Calculated properties

Compound & Space group & System & Functional & Remark & Result \\
\hline
Ti at the coincidence interface of Ru(0001) with N-terminated TiN(111) & - & substituting on the most compressed Ru site, one solute atom per 1.01 nm², matched at 16:13 surface cells, rotated by 13.9°, TiN strained by 0.3% and 0.3% & r2SCAN & not checked against measurements; an idealized interface, with no sites tried inside the TiN & solute binding energy relative to a substitutional site in bulk Ru, negative if bound -1.96 eV \\
gas-phase reaction SiF3I → SiF3 + I & - & - & a collision-limit estimate on ωB97M-V//PBE0-D3(BJ) with Lindemann falloff & not checked against measurements & lg(k_upper / s⁻¹) at 300 °C, 100 Pa of N₂ -14.4 \\
charge-compensated Al-doped tetragonal Hf₀.₅Zr₀.₅O₂ (P42/nmc) with Al on 12.5% of cation sites and vacancies on 3.12% of O sites & - & Hf₁₄Zr₁₄Al₄O₆₂ SQS supercell, one configuration, matched to the polar phase's (001) plane at -2% biaxial strain, own lowest-energy orientation & r2SCAN+rVV10 & not checked against measurements; the tetragonal cell is distorted, and is tetragonal only on average & shortest lattice parameter of the pseudocubic cell 4.897 Å; length of the middle pseudocubic axis 5.124 Å; longest pseudocubic lattice constant 5.170 Å \\
neutral Ti atom interacting with a neutral Mn atom in vacuum & - & energetically lowest electronic state obtained & scalar-relativistic r2SCAN & - & HOMO energy at 1.8 Å -3.49 eV \\
the gas-phase dissociative ionization e⁻ + ZrCpBr → ZrBr⁺ + Cp + 2 e⁻ & - & - & ωB97M-V//ωB97X-D3(BJ) & not checked against measurements & 0 K thermochemical threshold energy 11.50 eV \\
S at the Ir(111)/Ti(0001) coincidence interface & - & substituting on the most compressed Ir site, one solute atom per 1.02 nm², matched at 16:13 surface cells, rotated by 13.9°, Ti strained by 2.7% and 2.7% & r2SCAN & not checked against measurements; an idealized interface, with no sites tried inside the Ti; the interface's composition is only metastable; a lower structure may exist; a lower, rearranged form isn't counted & solute binding energy relative to a substitutional site in bulk Ir, negative if bound -0.42 eV \\
4H-SiC & - & carbon-oxygen pair (C_{Si}–O_{C}), 4H polytype, charge +2, Cs symmetry, atom: the defect's O, with 3 Si as neighbours & r2SCAN & - & on-site force constant along the stiffest axis (all other atoms fixed) 15.9 eV/Å²; on-site force constant along the intermediate principal axis (all other atoms fixed) 15.0 eV/Å²; on-site force constant along the softest direction (all other atoms fixed) 9.75 eV/Å² \\
Al₂Pt & Fm3̄m & fluorite phase, (001)[100] shear deformation with the remaining strain components free to relax & r2SCAN & past the first instability in r2SCAN & shear stress (true) at 9.6% applied shear strain 3.46 GPa; shear stress (true) at 10.5% applied shear strain 3.41 GPa; shear stress (true) at 14% applied shear strain 1.83 GPa \\
near-interface Si vacancy in Si₃N₄/Si(001) & - & depth 9.3 Å in Si (interface 2), site coordinated by 4 Si & HISS & one site in one model; a nearby site is lower; a lower state of another sort isn't counted; the defect moves or rebonds away from this site; the same calculation in HSE06 missed its lab check & effective Hubbard correlation energy U of the defect at charge 0 0.35 eV; effective Hubbard correlation energy U of the defect at charge -1 0.43 eV \\
rutile GeO₂ & - & fluorine-vacancy pair (F_{O}–v_{O}), lowest-energy configuration for each charge state & r2SCAN & the supercell may bias an open shell's anisotropy; not checked against measurements & lowest principal elastic dipole moment at charge 0 (positive sign: defect expands the lattice) 7.0 eV; middle principal value of the elastic dipole tensor P_ij at q = 0 (positive = expands the crystal) 14.7 eV; P_1 in the 0 charge state (elastic dipole principal values ordered P_1 ≥ P_2 ≥ P_3, positive for dilatation of the crystal) 16.1 eV \\
binding of neutral C₂H₅NO₂ to [WO₂(OH)₂(H₂O)₂] in water yielding [WO₂(C₂H₄NO₂)(OH)(H₂O)] and 2 H₂O & - & ligand, in any protonation state: acetohydroxamate & r2SCAN-D4/SMD//B3LYP-D4 with no outer waters & not checked against measurements, and ωB97M-V/SMD's mean absolute error on binding constants is 8.1 log units & logarithmic equilibrium constant log K at 25 °C 7.7 \\
epitaxial In₀.₅Ga₀.₅As on InP(001) with no misfit strain relaxation & - & Ga atom (bonded to 4 As at 2.49 Å; 8.1 Å into the In0.5Ga0.5As from the interface) in a stack & HSE06 ΔSCF & atoms' shifts narrowly missed their lab check; one small model of the interface; the alloy is an ordered stand-in & Ga 2p XPS peak shift toward higher binding energy from the average position inside the In₀.₅Ga₀.₅As 0.00 eV \\